Calculated properties

We ran TASK on r2SCAN geometries on SrTiO3 in the cubic Pm-3m structure with 6.25% of the Sr atoms replaced by Y (1.0×10²¹ cm⁻³) (neutral dopants in a periodic supercell, undoped r2SCAN lattice parameters, without SOC) (remark: not checked against measurements; forms that distort the whole host were lower) and found that its n/ND is 1. We ran HSE06 on r2SCAN+rVV10 geometries on In-Lu co-doped h-BN-like AlN (8.33% In, 8.33% Lu of cation sites), constrained to be planar (stress-free, Al40In4Lu4N48 SQS supercell, one configuration) (remark: not checked against measurements) and found that its highest occupied level relative to that of the wurtzite phase, aligned at the anions is 1.13 eV and its ΔCBM vs. wurtzite, anion alignment is 0.29 eV. We ran r2SCAN meta-GGA on AlAs:Si (F-43m, N_Si = 6.8×10²⁰ cm⁻³, 3.12% of Al sites) (neutral dopants in a periodic supercell, undoped r2SCAN lattice parameters, without SOC) (remark: not checked against measurements) and found that its Fermi-surface band velocity as a fraction of the undoped band's, corrected for folding by the dopant superlattice is 0.90, its unfolded spectral weight at the Fermi level is 85 %, its Si contribution to the band at the Fermi level is 10 % and its contribution of the replaced host atom to the band at the Fermi surface before doping is 1.8 %. We ran r2SCAN meta-GGA on S on Si's site with added H near the interface of pseudomorphic Si0.75Ge0.25 on Si(001) (3.4 angstroms inside the silicon from interface 1) (remark: one site in one model; not checked against measurements) and found that its binding energy (positive if bound) relative to interstitial H 6.8 Å into the Si (Fermi level at the VBM of Si0.75Ge0.25) is 1.50 eV, its binding energy (positive if bound) relative to interstitial H 6.8 Å into the Si (Fermi level at mid-gap of Si0.75Ge0.25) is 1.78 eV and its binding energy (positive if bound) relative to interstitial H 6.8 Å into the Si (Fermi level at the CBM of Si0.75Ge0.25) is 1.42 eV. We ran r2SCAN meta-GGA on Be on Al's site next to C on N's site in wurtzite AlN (space group P63mc) (in its lowest form at each charge) (remark: not checked against measurements) and found that its defect relaxation volume for q = 0 is 0.9 Å^3, its formation energy sensitivity to equibiaxial tensile strain in the (001) plane for the defect with charge 0, ∂E_form/∂ε is -36 meV/% and its formation energy change per unit tensile strain under [100] uniaxial stress, defect charge 0 is -13 meV/%. When the etch reaction MnCl2(s) + 2 C2H6(g) → Mn(C2H5)2(g) + 2 HCl(g) of bulk MnCl2 (space group R-3m) is calculated with rev-vdW-DF2//r2SCAN+rVV10 (remark: only r2SCAN+rVV10 has a lab check's verdict), the overall reaction energy, normalized per atom removed is 6.37 eV. We ran HSE06 hybrid DFT on a pair made of N in an interstitial position and a Ta-for-Hf substitution in baddeleyite-type hafnium(IV) oxide (energetically preferred configuration in each charge state) (remark: the pair may not be bound; the supercell may bias an open shell's anisotropy; not checked against measurements) and found that its CTL (+3/+2) referenced to the valence band edge, cell volume changed hydrostatically by -1.5% is 1.768 eV, its CTL (+3/+2) referenced to the valence band edge, cell volume changed hydrostatically by +1.5% is 1.893 eV, its thermodynamic transition level ε(+3/+2) relative to the valence band maximum under -2% biaxial strain in the (001) plane is 1.821 eV, its thermodynamic transition level ε(+3/+2) relative to the valence band maximum under +2% biaxial strain in the (001) plane is 1.900 eV, its Fermi level above EV at which the stable charge state changes between +3 and +2, at -1% strain under uniaxial stress along [100] is 1.819 eV and its Fermi level above EV at which the stable charge state changes between +3 and +2, at +1% strain under uniaxial stress along [100] is 1.826 eV. We ran rev-vdW-DF2 on the reaction Ir(CH2CHCH2)3* → Ir(CH2CHCH2)2(CH2CHCH)* + H* on Ir(211) precovered with 2.2 CH2CHCH2 per nm² (1.82 nm² cell) (remark: this method missed its lab check on clean surfaces' barriers) and found that its forward activation barrier from the adsorbed reactant is 0.22 eV, its ETS − E(gas-phase reactant) is -2.47 eV and its change in apparent activation energy relative to the clean surface, both measured from the gas phase is 2.88 eV. We ran r2SCAN+rVV10 on an isolated H2 molecule on a perfect, unsupported 1H-WS2 monolayer (at the transition state for permeation) (remark: the gas bonds to the opening on its way, and may stay there; the molecule splits and forms again on the way) and found that its centre-of-mass height above the mid-plane of the sheet is 2.06 Å, its molecular-axis tilt from the membrane normal is 62 °, its Bader charge of the molecule is 0.02 e, its closest H(molecule)···S(sheet) contact is 1.36 Å, its closest H(molecule)···W(sheet) contact is 1.97 Å and its H-H bond length in the molecule is 2.945 Å. We ran harmonic transition-state theory on rev-vdW-DF2 on the reaction SiHI2* → SiI2* + H* on Ru/Si-terminated CsCl-type RuSi(110) precovered with 14.4 F per nm² (0.97 nm² cell) (remark: this method missed its lab check on clean surfaces' barriers; the surface itself rearranges; the layer rearranges into a lower form than its reference; an adsorbed state may be short-lived; the layer has a lower arrangement that the search missed; the search may have missed a lower arrangement of the layer; may include a further rebuilding of the surface; the layer is metastable; only an estimate, as no saddle converged; may be too fast, as any rise to the separated fragments isn't counted) and found that its lg(k_rev/s⁻¹) at 300 °C, site-normalised, unit coverages is 2.8. When the reaction Al(EtCp)Cl* → Al(EtCp)* + Cl* on Al-terminated NiAl(100) is calculated with rev-vdW-DF2 (remark: this method missed its lab check; an adsorbate's ring lies on the surface, and has nearly left its metal), the forward activation barrier from the adsorbed reactant is 0.40 eV. When an ordered monolayer of the amine C18H39N (R-NH2 → RNH2*, R = octadecyl) on bare β-Mo2N(001) (3.69 molecules per nm², 2 per cell) is calculated with BEEF-vdW on rev-vdW-DF2 geometries (remark: this kind of calculation missed its lab check; r2SCAN+rVV10's magnetism here may be an artefact; such changes were mostly too negative), the work function shift ΔΦ on coating is -2.04 eV.